First-principles data

## additional NH on Ir(111) already covered with 5.8 NH/nm², cell cross-section 1.03 nm^2
rev-vdW-DF2 results
shortest N–Ir bond length between adsorbate and surface: 2.02 angstrom
nitrogen–hydrogen bond length in the adsorbate: 1.02 angstrom

## the reaction CCN* → C2* + N* on Al-terminated θ-CuAl2(001)
harmonic transition-state theory on RPBE//rev-vdW-DF2 results
log10(k_f/s⁻¹) at 200 °C: -8.4
log10(k_f/s⁻¹) at 300 °C: -4.7
log10(k_f/s⁻¹) at 400 °C: -2.0
log10 k_b (s⁻¹ per site, unit coverages) at 300 °C: -3.8

## Pt(111)-(2×2) with 0.25 ML of O in fcc sites, surface O atom (bonded to 3 Pt; level with the surface's top heavy atom; one of 4 alike)
RPBE ΔSCF on r2SCAN+rVV10 geometries results
BE(O 1s) relative to the Fermi edge with single-line experimental calibration: 530.30 eV

## H-covered GaN(0001)-2×2 with N adatoms, neutral Be atom on Ga's site, 1.05 nm² cell
r2SCAN+rVV10 results
remark: this method missed its lab check; includes a rearrangement of the surface; may include the trapping of the dopant's carrier; the polar slab has an unscreened field
segregation energy from the fifth atomic layer to the top atomic layer (a site that bears an adatom) (negative if favourable): -0.79 eV
third-atomic-layer segregation energy referenced to the fifth atomic layer (negative if exothermic): -0.63 eV

## a-InGaZnO4 obtained at a quenching rate of 3 K ps⁻¹, O atom (neighbours Ga at 1.84 Å (which has 4 O), In at 2.04 Å (4 O), Zn at 2.05 Å (4 O); 2.81 Å from the defect) at an O vacancy (charge +1; the missing O was bonded to 3 In; nearest metals In at 2.1 Å, In at 2.2 Å, In at 2.3 Å, Zn at 2.9 Å and Ga at 3.4 Å)
r2SCAN meta-GGA results
remark: a learned potential made the glass; this form is never the stable one in HSE06
s-projected atomic spin population (PAW sphere): 0.006 electrons
p spin population ρ_p inside the atom's PAW sphere: 0.046 electrons

## gaseous ScCl2(OiPr), name: dichloro(isopropoxo)scandium
binary-encounter-Bethe (BEB) theory on Hartree-Fock orbitals with an ωB97M-V threshold results
remark: not checked against measurements; Hartree-Fock's electronic state may differ from DFT's
σ_ion (total, electron impact, 12 eV): 0.169 Å²
σ_ion (total, electron impact, 15 eV): 1.90 Å²
σ_ion (total, electron impact, 20 eV): 6.12 Å²
σ_ion (total, electron impact, 30 eV): 12.0 Å²
σ_ion (total, electron impact, 50 eV): 17.1 Å²
σ_ion (total, electron impact, 70 eV): 18.2 Å²

## gas-phase reaction MoOF4 + SiH(OSiH3)3 → Mo(Si(OSiH3)3)(OH)F4, second reactant: a molecular model of a hydride; surface modeled: silica
ωB97X-D3(BJ) results
remark: a species has a lower, rearranged form
reaction entropy change ΔS at 298 K and a pressure of 1 bar: -174.5 J/(mol K)
reaction zero-point energy change ΔE_ZPE: 9.1 kJ/mol

## the reaction MoOCl4* → MoOCl3* + Cl* on Mo(110) precovered with 10.7 O per nm², 1.12 nm² cell
RPBE//rev-vdW-DF2 results
remark: the layer has a lower arrangement that the search missed; the barrier may be far too high, as the path may not begin at the reactant's lowest pose; the layer rearranges into a higher form than its reference, and a lower one may exist; a lower path, on which other bonds change too, may exist; the clean surface's value is doubtful
ΔΔE_TS (covered − clean, each vs. gas phase): 3.84 eV

## polar dissociation of an isolated TaH2Cl molecule to TaH2⁺ and Cl⁻ by electron impact
r2SCAN-D4//ωB97X-D3(BJ) results
remark: not checked against measurements
thermodynamic threshold energy at 0 K: 9.18 eV

## Pca2_1 Hf0.5Zr0.5O2 (101) slab in vacuum (8 cation layers), polar axis c, Hf and Zr in alternate planes, at -1.5% biaxial strain, with 1 × (OH⁻ added on the positive face and H⁺ added on the negative face) per 36 Å² cell
one-shot HSE06 on r2SCAN+rVV10 orbitals and geometries results
remark: not checked against measurements; rough, as the bare film leaves this phase
formation energy per pair of surface charges from the clean film and H2O (negative when energetically favoured): -2.829 eV

## Cu2Cd Laves phase in P63/mmc, hexagonal, (10-11) single crystal, transport along [-12-10], fully diffuse surface scattering (p = 0)
r2SCAN + a Boltzmann size-effect model results
remark: not checked against measurements; its bulk resistivity comes from a calculation that missed its lab check
ρ(295 K) of a square wire, w = h = 5 nm: 18.5 uOhm cm
ρ(295 K) of a square wire, w = h = 10 nm: 12.8 uOhm cm
ρ(295 K) of a square wire, w = h = 20 nm: 9.65 uOhm cm

## surface reaction AlH3Cl_ads → AlH3_ads + Cl_ads on NiAl(110), Al/Ni termination
rev-vdW-DF2 results
remark: this method missed its lab check; no saddle was found on the path; the top lies below the separated reactants or products
barrier along the proposed path, relative to the adsorbed reactant: 0.51 eV

## gas-phase dissociative ionization e⁻ + Ni(iPr-amd) → Ni + iPr-amd⁺ (rearranged) + 2 e⁻, iPr-amd: N,N'-diisopropylacetamidinato
r2SCAN-D4//ωB97X-D3(BJ) results
remark: not checked against measurements; an electronic state is unsure
thermodynamic threshold energy at 0 K: 8.89 eV

## 88° asymmetrical (9 2 -1)//(-4 3 -19) boundary in C11b-structured MoSi2
r2SCAN meta-GGA results
excess volume per unit area: 0.34 angstrom
shortest Si–Si interatomic distance: 2.31 angstrom
shortest Si–Mo interatomic distance: 2.27 angstrom
shortest Mo–Mo interatomic distance: 2.90 angstrom

## stack of hcp titanium (0001) topped by hcp ruthenium (0001), lowest-energy of 3 small configurations, bottom to top, 13:16 surface-cell matching, strain up to 1.1%, close-packed rows rotated 14° between crystals, ~25% of atoms randomly swapped between the two interface planes
LAK + Landauer transport results
remark: the same calculation in r2SCAN missed its lab check on sharp joins of pure metals; the mixing is imposed, and needn't be stable; may not be converged
area-specific resistance: 2.00 fΩ m²
electron reflection coefficient R (mean), bottom Ti side incidence: 49.2 %
mean probability of electron backscattering into the upper Ru for incidence from that side: 80.9 %
Landauer–Büttiker conductance per unit area: 0.3248 ×10¹⁵ S/m²

## reaction 2 Ru(EtCp)2(g) + 3 SiH4(g) → Ru2Si3(s) + 8/3 cyclo[C(CHCH3)CHCHCHCH](g) + 8/3 C2H4(g) + 4 CH4(g)
r2SCAN+rVV10//rev-vdW-DF2 results
remark: this method missed its lab check, putting depositions too far uphill
reaction energy without zero-point or thermal corrections: -3.49 eV
Δ_rG at 200 °C, p_i = 1 bar for every gas: -6.59 eV
Δ_rG at 300 °C, p_i = 1 bar for every gas: -7.32 eV
Δ_rG at 400 °C, p_i = 1 bar for every gas: -8.03 eV